Ba2TiNbO6 (Fm-3m, No. 225), neutral interstitial Ba (Ba_i), 30 atoms per supercell, pure elements as reference; PBEsol; defect formation energy 9.95 eV
Ni6AlTe2 (Cm), neutral Al vacancy, 36-atom cell; LDA; density of states within about 0.4 eV of the Fermi level 0.990 states/eV per atom
LaIrNi2(11-20) slab (R3m, No. 160), 6.3 Å thick film; HISS+SOC; density of states within about 0.2 eV of the Fermi level 0.460 states/eV per atom
Mg3Y3PtPd2(10-10) slab (P-62m, No. 189), 12.6 Å thick film; r2SCAN+SOC (remark: doubtful: it includes the strain energy of another functional's geometry); surface energy 1.22 J/m²